First-principles data

Cl-for-Cu substitution at the coincidence-site-lattice interface of θ-CuAl₂(001) (Al-terminated) and TaN(0001) (WC-type, Ta-terminated), one solute atom per 1.08 nm², matched at 3:15 surface cells, rotated by 15°, TaN strained by 0.1% and -3.7% / r²SCAN (remark: not checked against measurements; an idealized interface, with no sites tried inside the TaN; a lower, rearranged form isn't counted; may depend strongly on the coverage; the host has moments that may be an artifact; the conductor would break within itself first; the fracture surfaces are metastable) / free-surface segregation energy from its most stable form, off the lattice sites beside an empty Cu site, in bulk CuAl2 (negative if bound) (solute on the CuAl2 fracture surface) -3.74 eV